Simulation summary

Calculations on an O atom (bonded to 2 In and 2 Zn; 2.78 Å from the defect) at an O vacancy (charge +2; the missing O was bonded to 3 In; nearest metals In at 2.2 Å, In at 2.5 Å, Ga at 2.7 Å, Zn at 2.7 Å and Zn at 2.8 Å) in amorphous mixed oxide of indium, gallium and zinc in the atomic proportions 2:1:1 with LAK on r²SCAN geometries (remark: such values missed their lab check; a learned potential made the glass; includes a lasting rearrangement of the glass) yield a ¹⁷O quadrupole coupling C_Q (eQV_zz/h) of -2.79 MHz.
With r²SCAN+rVV10, we obtain for hexafluoroacetylacetone (enol) adsorbed on chlorinated rutile TiO2(110), with 2.6 terminal Cl and 2.6 bridging Cl per nm² (molecularly adsorbed at 0.87 per nm²) a shortest bond length between an F atom of the adsorbate and an Ti atom of the surface of 2.39 Å, a shortest bond length between an O atom of the adsorbate and an Ti atom of the surface of 2.17 Å, a shortest H···Cl hydrogen-bond distance (adsorbate O-H donor) of 2.06 Å, a largest-magnitude change in C-F bond length on adsorption (signed) of 0.042 Å, a largest change in C–C bond distance upon adsorption of -0.023 Å and a largest-magnitude change in C-O bond length on adsorption (signed) of -0.021 Å.
Calculations on the 180° domain wall on (010) in polar orthorhombic (Pca21) Hf0.125Zr0.875O2 (with the tetragonal pattern reversed and the polar layers in register, which is locally Pbca, one random arrangement of 168 sites) with LDA on r²SCAN+rVV10 geometries (remark: not checked against measurements) yield a wall energy of -25 mJ/m² and a mean barrier for the wall to move one step, held flat (with oxygen staying in its cation tetrahedron) of 499 mJ/m².
With r²SCAN+rVV10, we obtain for the band of the symmetric C-H stretch of CH3 bonded to Si (3 modes per cell) at the reacting site after the step Si-H* + SiMe3(NMe2) → Si-SiMe3* + HNMe2 on 4H-SiC(0001), with one H on each top Si atom (1.0 nm² cell) (remark: the product may have lower forms) a bond length averaged over the stretching bonds of 1.095 Å and a Cartesian spring constant between the bonded atoms along the internuclear axis of 29.9 eV/Å².
With r²SCAN ΔSCF, we obtain for an O atom (neighbours Zn at 1.93 Å (which has 5 O), In at 2.12 Å (6 O), In at 2.15 Å (6 O), In at 2.27 Å (6 O)) in non-crystalline In-Zn oxide of metal composition In:Zn = 1:1 (quenched structure 3, no defects) (remark: not checked against measurements; a learned potential made the glass) an O 1s chemical shift in binding energy, referenced to the average of all O sites in the defect-free film of -0.13 eV.
Calculations on gaseous PtH2 (name: platinum dihydride) with binary-encounter-Bethe (BEB) theory on Hartree-Fock orbitals with an ωB97M-V threshold (remark: not checked against measurements; Hartree-Fock's electronic state may differ from DFT's) yield an electron-impact ionization rate constant (Maxwellian EEDF, Te = 2 eV) of 2.8e-16 m³/s, an electron-impact ionization rate constant (Maxwellian EEDF, Te = 3 eV) of 2.1e-15 m³/s, an electron-impact ionization rate constant (Maxwellian EEDF, Te = 5 eV) of 1.2e-14 m³/s and an electron-impact ionization rate constant (Maxwellian EEDF, Te = 10 eV) of 5.8e-14 m³/s.
Calculations on a free-standing (110) film of 4 cation layers cut from polar orthorhombic (Pca21) HfO2 (polar axis c, bare) with PBEsol on r²SCAN+rVV10 geometries (remark: not checked against measurements) yield a surface formation energy (mean of both faces) of 1.60 J m-2, a relative energy with the bulk monoclinic (P21/c) phase set to zero of 972.1 meV per cation, a total energy of the corresponding bulk phase relative to the bulk m-phase (P21/c) of 60.0 meV per cation and an absolute difference in E_vac between the top and bottom surfaces of 0.00 eV.
With r²SCAN+rVV10//rev-vdW-DF2, we obtain for the splitting of adsorbed SiN into nitrogen and silicon adatoms on the NiSi(111) face with a mixed nickel and silicon termination (remark: not checked against measurements) a surface reaction energy ΔE, each adsorbate in its own cell of -0.36 eV.
With r2SCAN, we obtain for an O atom (bonded to 3 Ga; 3.38 Å from the defect) at interstitial H (charge +1; as a hydroxyl; nearest metals Ga at 2.3 Å, Ga at 2.4 Å, Ga at 2.5 Å, Ga at 2.7 Å and Ga at 3.1 Å) in amorphous Ga2O3 (a-Ga2O3) (remark: such values missed their lab check; a learned potential made the glass) a ¹⁷O quadrupole coupling C_Q (eQV_zz/h) of 3.93 MHz and an EFG asymmetry parameter η of 0.27.
With r2SCAN, we obtain for N diffusion along the (10-11)[1-210] symmetric tilt grain boundary in hcp Ru (remark: this method missed its lab check) a substitutional nitrogen energy relative to the most stable nitrogen state there of 1.00 eV and an energy of the N interstitial relative to the lowest-energy N configuration there of 0.00 eV.
With scalar-relativistic PBE0, we obtain for a pair of neutral K and W atoms in vacuum (lowest state found, impact parameter b = 0, vs. Ecm) (remark: not checked against measurements) a r_min(E = 300 eV) of 0.841 Å, a r_min(E = 1000 eV) of 0.606 Å and a r_min(E = 3000 eV) of 0.4297 Å.
Calculations on the (01-12) surface of AlN [P63mc] (wurtzite structure, 18.3 Å slab, relaxed in the 1×1 cell, a corrugated cut whose sides interlock by 0.61 Å, with N outermost on both sides, on one of the slab's two faces, for the Al atom 0.49 Å below the outermost atom) with r2SCAN (remark: may depend on the slab's thickness) yield an outward displacement from the ideal bulk position of -0.07 Å, a lateral atomic relaxation from the bulk-truncated position of 0.29 Å, a partial charge from Bader analysis of 2.39 e, a shortest aluminum-nitrogen distance of 1.837 Å and an atomic magnetic moment of 0.02 μB.
With ωB97M-V//ωB97X-D3(BJ), we obtain for the gas-phase dissociation (SiMe2OMe)2O → CH3Si(O)(CH3)OSi(CH3)2OCH3 + CH3 (parent molecule: 1,3-dimethoxytetramethyldisiloxane) (remark: not checked against measurements) a BDE at 0 K of 3.98 eV.
Calculations on wurtzite AlN with Er on 25% of the cation sites (stress-free, one quasi-random Al36Er12N48 cell) with PBEsol yield a longitudinal acoustic velocity along c (open circuit) of 7.25 km/s.
With r2SCAN, we obtain for interstitial C at the Σ9 (221)[1-10] symmetric tilt grain boundary in CsCl-type NiAl (1.35 solute atoms per nm²) (remark: a lower structure may exist) a minimum C-Ni internuclear distance of 1.91 Å, a minimum C-Al internuclear distance of 1.99 Å, a carbon solute charge by Bader partitioning of -2.35 e and an increase in normal expansion over the pure, solute-free grain boundary of 0.03 Å.
With RPBE//r²SCAN+rVV10, we obtain for the etch step (*Si)GeH(OH)2 + HF(g) → *SiH + GeHF(OH)2(g) (HF breaking the last Ge-Si back bond) on Si(111):H with one H per top Si (surface unit cell of 1.15 nm²) (remark: r2SCAN+rVV10 missed its lab check on barriers) an Ea from the adsorbed state of 1.92 eV, a ΔETS (relative to the separated reactants) of 1.67 eV and a transition-state energy relative to the adsorbed products of 2.04 eV.
With transition-state theory on r²SCAN+rVV10, we obtain for bis(cyclopentadienyl)dimethylhafnium adsorbed on a full inhibitor layer of butanal (bound by butanal → C4H8O*; 0.9 per nm²) on amorphous Si3N4 with 4.3 NH2 and 4.3 NH per nm² (1.16 nm² cell, gas at 10 Pa) (remark: not checked against measurements; one patch of a glass that a learned potential made; the slab has a lower form; with estimated vibrations) a log10(equilibrium coverage) of the molecularly adsorbed species at 250 °C, as a fraction of sites and with reactions neglected of -6.2.
With ωB97M-V//ωB97X-D3(BJ), we obtain for the gas-phase dissociation MoCp(NH2)2⁺ → MoCp(NH2)⁺ + NH2 (remark: not checked against measurements; a ground state's spin is unsure) a D(0 K) of 3.20 eV.
With r²SCAN+rVV10, we obtain for the reaction SiH2Cl* → SiH2* + Cl* (further dissociation; following SiH2Cl2 → SiH2Cl* + Cl*; the grafted Si is bonded to three Mo of the surface) on clean Mo(110) (surface cell area 1.12 nm²) (remark: not checked against measurements) an energy barrier of 0.22 eV and a reverse barrier height Eb,rev of 0.74 eV.
Calculations on a free-standing (100) film of 6 cation layers cut from cubic (fluorite, Fm-3m) CeO2 (with 3 H2O taken up on each face per 29 Å² cell) with r²SCAN on r²SCAN+rVV10 geometries (remark: the same calculation in r2SCAN+rVV10 missed its lab check) yield a surface formation energy (mean of both faces, relative to the crystal and free H2O at 0 K) of -0.32 J m-2 and an adsorption energy per H2O relative to the bare film (negative if favorable) of -1.221 eV.
With r²SCAN+rVV10, we obtain for a free-standing (100) film of 8 cation layers cut from tetragonal (P42/nmc) Hf0.5Zr0.5O2 (indexed on a 3.6 × 3.6 × 5.2 Å cell, Hf and Zr in alternate planes, with 1 H2O taken up on each face per 37 Å² cell) (remark: this method missed its lab check; it may have no barrier to the lower form; only metastable) a surface formation energy (mean of both faces, relative to the crystal and free H2O at 0 K) of 0.90 J m-2.
With LDA, we obtain for layered hexagonal (held flat) Al0.75Sc0.25N with Ga on 25% of the cation sites (stress-free, one quasi-random Al24Sc12Ga12N48 cell) a lattice parameter a of 3.381 Å and a lattice constant c of 4.302 Å.
Calculations on wurtzite Al0.75Sc0.25N with Ge on 6.25% of the cation sites and compensating vacancies on 2.08% of the cation sites (stress-free, one quasi-random Al32Sc12Ge3N48 cell, uniform polarization reversal through the layered hexagonal structure) with HSE06 on r²SCAN+rVV10 geometries (remark: not checked against measurements) yield a polarisation switching barrier of 137.6 meV per formula unit.
Calculations on the intermediate in the aqueous cleavage of the Si-O bond of Si(OSiH3)2(CH3)-OSiH3 (a cluster model of a low-k organosilicate) by water (helped by NH4⁺) (3 further explicit waters, etchant at 1 mol/L, associative path; at this point: adduct) with ωB97M-V/SMD//B3LYP-D4 yield a Wiberg bond index (WBI) for the Si-O bond to the departing group of 0.43, an IAO charge on the central Si atom of 1.76 e and an IAO partial charge of the leaving oxygen atom of -0.96 e.
Calculations on ZrPdSb [Pnma] (r2SCAN structure, axes b < a < c) with PBEsol yield a ρλ along the a axis at constant λ of 20.7 ×10⁻¹⁶ Ω m², a ρ₀λ product along b (constant mean free path approximation) of 40.1 ×10⁻¹⁶ Ω m², a ρ₀λ product along c (constant mean free path approximation) of 28.4 ×10⁻¹⁶ Ω m² and a ρ×λ figure of merit (constant mean free path, from the isotropic average of the conductivity tensor) of 27.7 ×10⁻¹⁶ Ω m².
Calculations on the reaction Ru(tmm)(CO)3 → Ru(tmm)(CO)2* + CO (Ru(tmm)(CO)3 = tricarbonyl(trimethylenemethane)ruthenium) at a full inhibitor layer of butylphosphonic acid (bound by BuPO3H2 + OH* → PC4H10O3* + H2O; 4.5 per nm²), less one molecule per cell, on monoclinic ZrO2(-111), hydroxylated (4.5 bridging OH per nm²) (1.33 nm² periodic slab, gas held at 10 Pa) with transition-state theory on optB88-vdW//r²SCAN+rVV10 (remark: not checked against measurements; a surface atom is drawn up, over an unknown barrier; from a constrained structure, not a true saddle; the final products' energy is unknown; the reference layer relaxed to a lower form; with estimated vibrations) yield a lg(r_net / s⁻¹) per site, competing pathways excluded, T = 150 °C of -66.8, a lg(r_net / s⁻¹) per site, competing pathways excluded, T = 250 °C of -54.2 and a lg(r_net / s⁻¹) per site, competing pathways excluded, T = 350 °C of -45.6.
With LAK on r²SCAN geometries, we obtain for an O atom (bonded to 2 Ga and 2 Zn; 3.75 Å from the defect) at interstitial H (charge +1; as a hydroxyl; nearest metals In at 2.5 Å, In at 2.7 Å, In at 2.7 Å, Zn at 2.7 Å and Ga at 2.7 Å) in amorphous InGaZnO4 cooled from the melt at 3 K/ps (remark: such values missed their lab check; a learned potential made the glass) a ¹⁷O quadrupole coupling C_Q (eQV_zz/h) of -2.90 MHz.
With PBE0-D3(BJ)/SMD//B3LYP-D4, we obtain for aqueous-phase Mo–O bond scission in the MoO3 cluster model MoO2(OH)-OMoO2OH by CH3COOH (1 M etchant, 3 more waters treated explicitly, bond from the metal to the incoming group forms first) (remark: this method missed its lab check; includes the metal's uptake of water; the metal may hold too few waters; forms with a further bridge, which can be much lower, were left out) a reactant-complex free energy at 25 °C, referenced to the free reactants of -4.1 kJ mol⁻¹, a G(first intermediate) − G(separated reactants) at 25 °C (intermediate with the bond intact and a new non-water group on the metal) of -0.8 kJ mol⁻¹, a ΔG‡(TS2) with respect to the separated reactants for Mo–O bond formation at 25 °C of 26.6 kJ mol⁻¹, a second-intermediate free energy referenced to the free reactants (bond not yet broken, entering group other than water bonded to the metal, 25 °C) of 6.6 kJ mol⁻¹, a G_rel of the 3rd TS (H transfer, T = 25 °C, zero at separated reactants) of 18.4 kJ mol⁻¹ and a Gibbs free energy at 25 °C of the 3rd intermediate (bond uncleaved, newly coordinated non-aqua ligand on the metal) minus that of the isolated reactants of 22.1 kJ mol⁻¹.
Calculations on the cyclic adsorbate cyclo[CCHCH(O)CHCH] on a W(110) slab with optB88-vdW//rev-vdW-DF2 (remark: the same calculation in rev-vdW-DF2 missed its lab check; some starts fell apart, so it may be short-lived) yield a formation energy relative to H2O(g), CH4(g) and H2(g) of 3.79 eV.
With PBE0-D3(BJ)//ωB97X-D3(BJ), we obtain for the gas-phase ion-pair formation e⁻ + SiCpMe2 → SiMe2⁺ + Cp⁻ + e⁻ (remark: not checked against measurements) a thermodynamic threshold (T = 0 K) of 7.99 eV.
Calculations on the aqueous oxidation of the Si-Sn bond of Si(OH)3-SnH3 (a cluster model of SiGeSn) by peracetic acid (3 further explicit waters, etchant at 1 mol/L, multistep oxidation) with r²SCAN-D4/SMD//B3LYP-D4 (remark: this method missed its lab check; the change with temperature is unreliable) yield a log10 of the Eyring rate constant per bond (s⁻¹) at 80 °C and 1 M etchant of 1.7.
Calculations on an O atom (bonded to 4 In; 3.88 Å from the defect) at interstitial H (charge -1; as a hydroxyl; nearest metals Ga at 2.5 Å, Zn at 2.7 Å, In at 2.7 Å, Zn at 3.1 Å and In at 3.2 Å) in amorphous In-Ga-Zn oxide (In:Ga:Zn = 4:1:1) with r2SCAN (remark: not checked against measurements; a learned potential made the glass; it may ionize in a larger cell; metals trap two of the electrons, and in HSE06 such forms are almost never as stable as charge +1; without the cell's charged background, about 0.2 eV higher per unit of positive charge; with the core hole its sign may differ) yield an initial-state O 1s core-level binding energy shift relative to the O average in the defect-free film of -0.49 eV and an initial-state oxygen 1s core-electron binding energy minus that of the same atom without the defect of -0.03 eV.